crystal; symmetry; case; method; remark; result
YHBrI; P63mc; sheet, 3 layers; HSE06+D3; -; calculated minimum vertical band gap 4.083 eV
Y3Ag2Si4; C2/m; neutral Si interstitial, 27-atom cell; DFT (r2SCAN); -; displacement d_max of the most displaced host atom 1.416 Å
monoclinic Hf₄Nb₂C₃N₃; P2/m, No. 10; neutral vacant hafnium site (site 2 of 2), 24-atom supercell, elemental reference states; DFT-LDA; doubtful: it includes the strain energy of another functional's geometry; E_f 5.92 eV
tetragonal MoGeSi; P4/nmm, No. 129; (100) surface, 8.5-Å-thick slab; hybrid DFT (HSE06); doubtful: it includes the strain energy of another functional's geometry; γ_surf 2.26 J/m2
Ga2TaSbO8; Cmmm; neutral Ga vacancy, 24-atom cell; PBEsol+SOC; -; "total spin magnetic moment of the cell 2.999 μB; maximum site-projected spin moment 0.606 μB; max. abs. orbital moment on a single atom 0.009 μB"
trigonal HfTi₂SiC₄; P3m1, No. 156; zirconium-on-titanium substitution (site 1 of 2), 1-in-8 replacement; DFT (r2SCAN); -; "lattice constant a 3.379 Å; cell parameter along the c axis 10.71 Å; ⟨d⟩ from the doped site to its 4 NNs 2.148 Å; volume change per atom 1.625 %"
LaRhPdSbAs; -; (100) slab, ~9 Å thick, indexed on the ordered crystal's axes, outermost Rh replaced by Ni; HSE03; -; calculated band gap 0.00 eV
monoclinic Ti₂Se; C2/m, No. 12; (100) surface, 6.9-Å-thick slab; r2SCAN+SOC; doubtful: it includes the strain energy of another functional's geometry; γ_surf 1.03 J/m2
NiSn3; P63/m; (0001) surface, 7.9 Å film; TM; -; calculated band gap 0.00 eV
TbOCl; P4/nmm; -; PBEsol+D3; -; magnetic moment per atom 2.00 Bohr magnetons per atom
Na3AuIn2; Fd-3m; neutral Au vacancy, 24-atom cell; optB88-vdW; -; electronic DOS in a window of about ±0.4 eV centered on the Fermi energy 0.356 states/eV per atom
La2NiGa6; Fm-3m; (111) surface, 10.2 Å film; DFT (r2SCAN); -; "mean distance to the closest neighbouring atom 2.610 Å; slab thickness d between the centres of the outermost atoms 7.880 Å; minimum interatomic distance 2.451 Å"